DFT results

According to HSE06, a Ga vacancy with added 3 H near the interface of amorphous SiO2 on amorphous InGaZnO4 (model 2) (2.4 Å into the a-InGaZnO$_{4}$ from interface 1) (remark: one site in one model; the defect moves or rebonds away from this site; includes a wider rearrangement of the stack; not checked against measurements) has an E$_{b}$ relative to 3 free H atoms (positive if bound), at fixed charge q = 0 of 13.13 eV and a passivation energy gain relative to 3 free H atoms (positive = bound), for the Fermi level at E$_{C}$ in a-InGaZnO$_{4}$ of 10.86 eV.